{"compound": "rhombohedral CuZn2GaSe4", "space_group": "#160", "system": "V_Ga (q = 0), 32-atom cell", "method": "HSE06", "density of states within about 0.4 eV of the Fermi level [states/eV per atom]": 0.222}
{"compound": "monoclinic ordered SnS0.5Se1.5", "space_group": "#10", "system": "2D form, 2 layers", "method": "rev-vdW-DF2", "electron affinity [eV]": 5.50}
{"compound": "Y2Cu3Si", "space_group": "Fmmm", "system": "neutral Si vacancy, 36-atom cell, from the pure elements", "method": "r2SCAN+SOC", "remark": "doubtful: it includes the strain energy of another functional's geometry", "defect formation energy [eV]": 2.39}
{"compound": "monoclinic VPtS4", "space_group": "#12", "method": "rVV10", "density of states within about 0.4 eV of the Fermi level [states/eV per atom]": 0.411, "spin polarisation near the Fermi level [%]": 44.44, "largest spin moment on one atom [μB]": 1.014}
{"compound": "MgYAl", "system": "(10-10) film, about 9 Å thick", "method": "PBEsol", "work function [eV]": 3.56}
{"compound": "monoclinic PtPd8As2(110)", "space_group": "#12", "system": "11.5 Å film", "method": "LDA", "work function [eV]": 4.93}
{"compound": "CoNiCu2", "space_group": "R3m", "system": "(11-20) surface, 5.0 Å film", "method": "PBEsol", "net moment [μB per atom]": 0.60}
{"compound": "trigonal Ti6Pb2O(10-10)", "space_group": "#164", "system": "15.4 Å film", "method": "LDA", "work function [eV]": 4.25}